Simulation summary

At the G0W0@ωB97X-D3(BJ)//ωB97X-D3(BJ) level, gaseous Mo(NtBu)2Cl2 (name: bis(tert-butylimido)dichloromolybdenum) (remark: not checked against measurements) shows an IE of occupied level 7, numbered from the top with degenerate levels merged of 12.0 eV, an IE of occupied level 8, numbered from the top with degenerate levels merged of 12.1 eV, an IE of occupied level 9, numbered from the top with degenerate levels merged of 12.4 eV, an IE of occupied level 10, numbered from the top with degenerate levels merged of 12.8 eV, an IE of occupied level 11, numbered from the top with degenerate levels merged of 12.9 eV and an IE of occupied level 12, numbered from the top with degenerate levels merged of 13.4 eV.
According to G0W0@ωB97X-D3(BJ)//ωB97X-D3(BJ), gaseous SiMe2(SH) (name: dimethyl(sulfanyl)silicon) (remark: not checked against measurements) has an IE of occupied level 7, numbered from the top with degenerate levels merged of 13.6 eV, an IE of occupied level 8, numbered from the top with degenerate levels merged of 14.3 eV, an IE of occupied level 9, numbered from the top with degenerate levels merged of 14.7 eV, an IE of occupied level 10, numbered from the top with degenerate levels merged of 15.7 eV, an IE of occupied level 11, numbered from the top with degenerate levels merged of 16.1 eV and an IE of occupied level 12, numbered from the top with degenerate levels merged of 22.4 eV.